DFT results

compound & symmetry & functional & remark & energy relative to the I-4 phase [meV per atom] \\
\hline
orthorhombic AlAsO$_4$ & Cmmm, no. 65 & LDA & doubtful: it includes the strain energy of another functional's geometry & -131.5 \\